amorphous Ti₀.₅₀(Si,Ge)0.50 contact to Si₀.₅Ge₀.₅ with Si replaced by As at film site 7 (neighbouring atoms 7 Ti, 2 Ge and 1 Si, wide sample 3) by HSE06 (unrelaxed) → segregation energy relative to the bulk -1.05 eV, electron SBH shift -0.0404 eV